Computed values

r2SCAN gives the monoclinic TiGe2O6(0 0 1) surface (#5) (11.6 Å film) (remark: doubtful: the cells may differ in a second way, such as a distortion that only some of them made, so their differences needn't come from the stated change) a computed band gap of 3.9 eV.

AM05 predicts that PbSi3C3Sn (Pm) has a computed band gap of 0.0 eV.